Computed values

When AuRuF7 (space group P2_1/m, monoclinic) is calculated with r²SCAN+rVV10, the volume is 14.8 Å³/atom.
We ran r²SCAN+rVV10 on Ba2(AsO4)F (space group P2_1/c, monoclinic) and found that its theoretical band gap is 4.91 eV.
We ran r²SCAN+U on Mg2CoO4 (space group P4_122, tetragonal) and found that its lowest optical vibration at Γ is 160 cm⁻¹.
When RbSmGaH7 (space group P-1, triclinic) is calculated with DFT (r2SCAN), the volume is 13.1 Å³/atom.
We ran PBEsol+DMFT at 600 K with a fixed double counting, paramagnetic on VMn5C3 (space group P2/m) (double counting: fixed, bands: pbesol, kelvin: 600) and found that its paramagnet's gap by DMFT is 0.0 eV, its mass enhancement by DMFT is 3.96, its electronic heat capacity coefficient γ by DMFT, per formula unit is 144.1 mJ/(mol K²), its paramagnet's largest lasting local moment along one axis by DMFT is 1.95 μB and its largest instantaneous local moment along one axis by DMFT is 2.68 μB.
We ran DFT (r2SCAN) on TaAs (space group I4_1md, tetragonal) and found that its shear modulus is 104 GPa and its Young's modulus is 264 GPa.
When tetragonal spinel CuFe2O4 is calculated with hybrid DFT (HSE06), the theoretical band gap is 2.15 eV.
We ran r²SCAN+rVV10 on the (102) surface of chalcopyrite BeSiAs2 (space group I-42d) and found that its surface energy is 1.20 J/m2.